At the DFT-r2SCAN level, cubic Al2V3N (P4132, no. 213) (remark: metallic, and in good metals electrons carry most of the heat) shows a ratio of bulk to shear moduli (K/G) of 1.56, a longitudinal sound velocity of 8.66 km/s, a transverse speed of sound of 5.09 km/s, an average acoustic velocity of 5.64 km/s, a Debye characteristic temperature of 735 K and a minimum phonon thermal conductivity of 2.0 W/m·K.
At the DFT-r2SCAN level, monoclinic Mg3Ba2F10 (C2/m, no. 12) shows a pressure coefficient of the band gap dE_g/dP of 94.8 meV/GPa, a calculated ∂E_g/∂(ln V) of -7.25 eV, a calculated a_V (lowest direct gap) of -7.53 eV and an inverse volume compressibility of 76.5 GPa.
At the DFT-r2SCAN level, La2Ir3Ga (R-3m) shows an occupation n_4s per Ga atom of 1.1, a mean energy of the filled gallium 4s states measured from the Fermi level of -7.56 eV, an occupation n_4p per Ga atom of 2.2 and a mean energy of the filled gallium 4p states measured from the Fermi level of -3.43 eV.
At the r2SCAN+rVV10 level, orthorhombic SnBaK2Sb2 (Pmc21, no. 26) shows a principal EFG component V_zz at the Ba site of 12.9 ×10²¹ V/m², an electric field gradient asymmetry η at the barium nucleus of 0.27, a Ba NQCC (absolute value) of 73.4 MHz, a highest-frequency Ba NQR line of 37.1 MHz, a principal EFG component V_zz at the Sn site of -13.7 ×10²¹ V/m² and an electric field gradient asymmetry η at the tin nucleus of 0.26.